Simulation summary

ZrGeF₆ in Fm3̄m by HSE => theoretical min. direct gap 5.87 eV, theoretical fundamental gap including spin–orbit effects 5.84 eV
YBi₂O₄I in P4/mmm by GW (G0W0 from r2SCAN) => theoretical min. direct gap 3.23 eV, QP weight at the VBM 0.79, QP weight at the CBM 0.82, theoretical fundamental gap including spin–orbit effects 2.29 eV, theoretical SOC-corrected minimum direct gap 2.56 eV
Rb₄Cl₃F in Cmmm by HSE => theoretical min. direct gap 6.11 eV, theoretical fundamental gap including spin–orbit effects 6.10 eV
CaBi₂F₈ in I4/mmm by r²SCAN => theoretical min. direct gap 4.53 eV, theoretical fundamental gap including spin–orbit effects 3.70 eV
azurite Cu₃(CO₃)₂(OH)₂ by r²SCAN => theoretical min. direct gap 1.57 eV
NpO2(SeO3) in P21/m by HSE => theoretical min. direct gap 3.42 eV
C₂₀H₂₄N₂O₆S₂ in P1̄ by HSE => theoretical min. direct gap 4.86 eV, theoretical fundamental gap including spin–orbit effects 4.86 eV
EuLuAgTe3 in Cmcm by HSE => theoretical min. direct gap 1.40 eV
Cs₂RbSeF in P4/mmm by HSE => theoretical min. direct gap 2.76 eV, theoretical fundamental gap including spin–orbit effects 2.69 eV
TlCdI3 in Pnma by HSE => theoretical min. direct gap 2.92 eV, theoretical fundamental gap including spin–orbit effects 2.56 eV, theoretical SOC-corrected minimum direct gap 2.69 eV
BaCaPtO₃ in C2/m by HSE => theoretical min. direct gap 2.19 eV, theoretical fundamental gap including spin–orbit effects 1.96 eV, theoretical SOC-corrected minimum direct gap 1.96 eV
NaHgBr3 in P-1 by r2SCAN+rVV10 => theoretical min. direct gap 2.61 eV, theoretical fundamental gap including spin–orbit effects 2.44 eV